Q: What does PBEsol+DMFT give for Co2CuPtNi3 in P-1?
A: The largest long-lived d-shell local moment in the paramagnetic state is 1.139 μ_B, the highest instantaneous on-site magnetic moment of the d electrons is 1.713 μ_B and the m*/m_band is 2.514.

Q: What does PBEsol+DMFT give for NbO in Pm-3m?
A: The largest long-lived d-shell local moment in the paramagnetic state is 0.115 μ_B and the highest instantaneous on-site magnetic moment of the d electrons is 1.578 μ_B.

Q: What does PBEsol+DMFT give for the (0001) surface of TaCo2Ni in R-3m (6.2 Å film)?
A: The largest long-lived d-shell local moment in the paramagnetic state is 0.475 μ_B, the highest instantaneous on-site magnetic moment of the d electrons is 1.498 μ_B and the m*/m_band is 1.786.

Q: What does PBEsol+DMFT give for a (10-11) slab of MnPt2Al4 in R-3m (10.8 Å film)?
A: The largest long-lived d-shell local moment in the paramagnetic state is 2.577 μ_B and the highest instantaneous on-site magnetic moment of the d electrons is 2.959 μ_B.

Q: What does PBEsol+DMFT give for Fe9PtPd2 in P-3m1?
A: The largest long-lived d-shell local moment in the paramagnetic state is 2.081 μ_B and the highest instantaneous on-site magnetic moment of the d electrons is 2.532 μ_B.

Task: estimate the PBEsol+DMFT result for a (010) slab of TaFeGe in Pnma (5.7 Å film).
Answer: largest long-lived d-shell local moment in the paramagnetic state 0.465 μ_B, highest instantaneous on-site magnetic moment of the d electrons 1.868 μ_B and m*/m_band 1.367

Task: estimate the PBEsol+DMFT result for substitutional Pt on the Al site (Pt(Al)) in NiAl2O4 in I4_1/amd (1 in 8).
Answer: largest long-lived d-shell local moment in the paramagnetic state 1.914 μ_B and highest instantaneous on-site magnetic moment of the d electrons 1.940 μ_B

Task: estimate the PBEsol+DMFT result for substitutional Ge on the Sn site (Ge(Sn)) in Ag2MnSnS4 in I-4 (1 in 4).
Answer: largest long-lived d-shell local moment in the paramagnetic state 4.752 μ_B and highest instantaneous on-site magnetic moment of the d electrons 4.779 μ_B

Task: estimate the PBEsol+DMFT result for Ba4Rh2AuZn in P-6m2.
Answer: largest long-lived d-shell local moment in the paramagnetic state 0.083 μ_B, highest instantaneous on-site magnetic moment of the d electrons 0.999 μ_B and m*/m_band 1.043

Task: estimate the PBEsol+DMFT result for Ni2Cu in I4_1/amd.
Answer: largest long-lived d-shell local moment in the paramagnetic state 0.310 μ_B, highest instantaneous on-site magnetic moment of the d electrons 1.020 μ_B and m*/m_band 2.234

Task: estimate the PBEsol+DMFT result for Rb4Fe2S5 in P-1 (remark: not the ground state).
Answer: largest long-lived d-shell local moment in the paramagnetic state 2.909 μ_B and highest instantaneous on-site magnetic moment of the d electrons 3.092 μ_B

Task: estimate the PBEsol+DMFT result for a (110) slab of Mn4CuAl5 in P4/mmm (3.9 Å film).
Answer: largest long-lived d-shell local moment in the paramagnetic state 2.963 μ_B and highest instantaneous on-site magnetic moment of the d electrons 3.240 μ_B

Q: What does PBEsol+DMFT give for substitutional vanadium on the Nb site in TaNbC in P3m1 (11.1% V)?
A: The largest long-lived d-shell local moment in the paramagnetic state is 0.132 μ_B and the highest instantaneous on-site magnetic moment of the d electrons is 1.798 μ_B.

Task: estimate the PBEsol+DMFT result for Co2AuS4 in I4_1/amd.
Answer: largest long-lived d-shell local moment in the paramagnetic state 0.051 μ_B and highest instantaneous on-site magnetic moment of the d electrons 1.306 μ_B

Q: What does PBEsol+DMFT give for W2Cu5Pt7Ni2 in I-42m?
A: The largest long-lived d-shell local moment in the paramagnetic state is 0.216 μ_B, the highest instantaneous on-site magnetic moment of the d electrons is 0.993 μ_B and the m*/m_band is 1.172.

Q: What does PBEsol+DMFT give for substitutional Co on the Fe site (Co(Fe)) (next to 8 Fe) in Fe3Ir in Fm-3m (1 in 24)?
A: The largest long-lived d-shell local moment in the paramagnetic state is 2.454 μ_B and the highest instantaneous on-site magnetic moment of the d electrons is 2.719 μ_B.

Task: estimate the PBEsol+DMFT result for a neutral vacancy on the Se sublattice (V(Se)) (next to 2 Cr and 1 Se) in CrAuSe4 in P2/m (24-atom cell).
Answer: largest long-lived d-shell local moment in the paramagnetic state 3.306 μ_B and highest instantaneous on-site magnetic moment of the d electrons 3.526 μ_B

Q: What does PBEsol+DMFT give for substitutional vanadium on the Ti site in Sc2MnTiO6 in R3 (1 in 4)?
A: The largest long-lived d-shell local moment in the paramagnetic state is 4.785 μ_B and the highest instantaneous on-site magnetic moment of the d electrons is 4.808 μ_B.

Q: What does PBEsol+DMFT give for substitutional Co on the Sn site (Co(Sn)) in zeta′-Au5Sn (1 in 4)?
A: The largest long-lived d-shell local moment in the paramagnetic state is 1.832 μ_B and the highest instantaneous on-site magnetic moment of the d electrons is 1.931 μ_B.

Q: What does PBEsol+DMFT give for substitutional Te on the S site (Te(S)) (next to 3 Sn) in VSn3S4Se4 in P2/m (1 in 8)?
A: The largest long-lived d-shell local moment in the paramagnetic state is 1.146 μ_B and the highest instantaneous on-site magnetic moment of the d electrons is 2.037 μ_B.

Q: What does PBEsol+DMFT give for a neutral S-on-Sn antisite (S(Sn)) in VSn3S8 in R-3m (24-atom cell)?
A: The largest long-lived d-shell local moment in the paramagnetic state is 1.962 μ_B and the highest instantaneous on-site magnetic moment of the d electrons is 2.344 μ_B.

Task: estimate the PBEsol+DMFT result for a (010) slab of Fe9Ge in C2/m (4.0 Å film).
Answer: largest long-lived d-shell local moment in the paramagnetic state 2.563 μ_B and highest instantaneous on-site magnetic moment of the d electrons 2.777 μ_B

Task: estimate the PBEsol+DMFT result for Ti2Ta2Zn in Fmmm.
Answer: largest long-lived d-shell local moment in the paramagnetic state 0.307 μ_B, highest instantaneous on-site magnetic moment of the d electrons 1.687 μ_B and m*/m_band 1.197

Task: estimate the PBEsol+DMFT result for Ti substituting for Ga in L12 Fe3Ga in Pm-3m (11.1% Ti).
Answer: largest long-lived d-shell local moment in the paramagnetic state 1.680 μ_B and highest instantaneous on-site magnetic moment of the d electrons 2.265 μ_B

Q: What does PBEsol+DMFT give for BaLaTi2O5 in P4/mmm?
A: The largest long-lived d-shell local moment in the paramagnetic state is 0.185 μ_B and the highest instantaneous on-site magnetic moment of the d electrons is 1.335 μ_B.

Task: estimate the PBEsol+DMFT result for a neutral Si-on-Ru antisite (Si(Ru)) in RuCo3Ge3Si in R3 (32-atom cell).
Answer: largest long-lived d-shell local moment in the paramagnetic state 0.255 μ_B and highest instantaneous on-site magnetic moment of the d electrons 1.429 μ_B

Q: What does PBEsol+DMFT give for substitutional Nb on the Sc site (Nb(Sc)) in ScMn2Ga4 in I4/mmm (1 in 4)?
A: The largest long-lived d-shell local moment in the paramagnetic state is 2.045 μ_B and the highest instantaneous on-site magnetic moment of the d electrons is 2.712 μ_B.

Task: estimate the PBEsol+DMFT result for Fe2Co5Ge in Pbam.
Answer: largest long-lived d-shell local moment in the paramagnetic state 2.441 μ_B and highest instantaneous on-site magnetic moment of the d electrons 2.695 μ_B

Q: What does PBEsol+DMFT give for MnWFeB2 in Cmmm?
A: The largest long-lived d-shell local moment in the paramagnetic state is 0.895 μ_B, the highest instantaneous on-site magnetic moment of the d electrons is 2.122 μ_B and the m*/m_band is 2.050.

Q: What does PBEsol+DMFT give for a (100) slab of CoPtCu2 in I4/mmm (5.5 Å film)?
A: The largest long-lived d-shell local moment in the paramagnetic state is 1.904 μ_B and the highest instantaneous on-site magnetic moment of the d electrons is 1.976 μ_B.

Task: estimate the PBEsol+DMFT result for a film with its surfaces parallel to the (0001) planes of Mn2Ga2Si (about 10 Å thick (on the ordered crystal's own axes)).
Answer: largest long-lived d-shell local moment in the paramagnetic state 2.748 μ_B and highest instantaneous on-site magnetic moment of the d electrons 3.087 μ_B

Q: What does PBEsol+DMFT give for a neutral vacancy on the O sublattice (V(O)) in cubic quadruple perovskite LaMn7O12 (40-atom cell)?
A: The largest long-lived d-shell local moment in the paramagnetic state is 4.760 μ_B and the highest instantaneous on-site magnetic moment of the d electrons is 4.786 μ_B.